Computed values

Crystal	Case	Theory	Remark	Log10 of the binding constant at 25 °C
the aqueous equilibrium [Ce(H2O)8]³⁺ + C6H12NO4⁻ ⇌ [Ce(C6H12NO4)(H2O)4]²⁺ + 4 H2O	ligand, in any protonation state: bicinate	r²SCAN-D4/SMD//B3LYP-D4 with no outer waters	the same calculation in ωB97M-V/SMD missed its lab check; the method's mean absolute error on like measurements is 10.1 log units; Ce's f orbital was held fixed, which can move it by several kJ/mol	12.6
formation of [Co(C6H6NO6)(H2O)2]⁻ from [Co(H2O)6]²⁺ and C6H6NO6³⁻ with release of 4 H2O in aqueous solution	ligand, in any protonation state: nitrilotriacetate	PBE0-D3(BJ)/SMD//B3LYP-D4 with no outer waters	the same calculation in ωB97M-V/SMD missed its lab check; the method's mean absolute error on like measurements is 10.0 log units	31.7
aqueous complexation reaction [Ir(H2O)6]3+ + C3H4N2 = [Ir(C3H4N2)(H2O)5]3+ + H2O	ligand, in any protonation state: imidazole	DLPNO-CCSD(T)/CBS//B3LYP-D4 plus ωB97M-V/SMD solvation with no outer waters	the same calculation in ωB97M-V/SMD missed its lab check; the method's mean absolute error on like measurements is 9.5 log units	16.0
the aqueous equilibrium [Ce(H2O)8]³⁺ + C2H6O2 ⇌ [Ce(C2H6O2)(H2O)6]³⁺ + 2 H2O	ligand, in any protonation state: ethylene glycol	r²SCAN-D4/SMD//B3LYP-D4 with no outer waters	the same calculation in ωB97M-V/SMD missed its lab check; the method's mean absolute error on like measurements is 10.1 log units; Ce's f orbital was held fixed, which can move it by several kJ/mol	-0.4
substitution of C2H3O2⁻ for H2O in aqueous [Rh(H2O)6]³⁺ to form [Rh(C2H3O2)(H2O)5]²⁺	ligand, in any protonation state: acetate	LC-ωPBE-D3(BJ)/SMD//B3LYP-D4 with no outer waters	the same calculation in ωB97M-V/SMD missed its lab check; the method's mean absolute error on like measurements is 10.4 log units	17.6
reaction [Rh(H2O)6]³⁺ + C2H7NO ⇌ [Rh(C2H7NO)(H2O)4]³⁺ + 2 H2O in aqueous solution	ligand, in any protonation state: ethanolamine	r²SCAN-D4/SMD//B3LYP-D4 with 12 explicit outer waters	the same calculation in ωB97M-V/SMD missed its lab check; the method's mean absolute error on like measurements is 2.9 log units	13.9
formation of [Ti(C2H5O7P2)(OH)(H2O)3]⁻ and 2 H2O from aqueous [Ti(H2O)6]³⁺ and C2H4O7P2⁴⁻	ligand, in any protonation state: 1-hydroxyethane-1,1-diphosphonate	r²SCAN-D4/SMD//B3LYP-D4 with no outer waters	the same calculation in ωB97M-V/SMD missed its lab check; the method's mean absolute error on like measurements is 10.1 log units	52.6
the aqueous equilibrium [Co(H2PO4)(H2O)5]²⁺ + H2PO4⁻ ⇌ [Co(H2PO4)2(H2O)4]⁺ + H2O	ligand, in any protonation state: phosphate	ωB97M-V/C-PCM//B3LYP-D4 with no outer waters	the same calculation in ωB97M-V/SMD missed its lab check	17.9
solution equilibrium [Au(HSO4)(OH)(H2O)2]^+ + SO4^2- <=> [Au(SO4)2(H2O)2]^- + H2O (water as solvent)	ligand, in any protonation state: sulfate	r²SCAN-D4/SMD//B3LYP-D4 with no outer waters	the same calculation in ωB97M-V/SMD missed its lab check; the method's mean absolute error on like measurements is 10.1 log units	21.6
[Ti(H2O)6]³⁺(aq) + SO4²⁻(aq) ⇌ [Ti(SO4)(H2O)5]⁺(aq) + H2O	ligand, in any protonation state: sulfate	PBE0-D3(BJ)/SMD//B3LYP-D4 with no outer waters	the same calculation in ωB97M-V/SMD missed its lab check; the method's mean absolute error on like measurements is 10.0 log units	18.3
the aqueous equilibrium [Fe(C3H4N2)2(H2O)4]³⁺ + C3H4N2 ⇌ [Fe(C3H4N2)3(H2O)3]³⁺ + H2O	ligand, in any protonation state: imidazole	r²SCAN-D4/SMD//B3LYP-D4 with 12 explicit outer waters	the same calculation in ωB97M-V/SMD missed its lab check; the method's mean absolute error on like measurements is 2.9 log units	0.9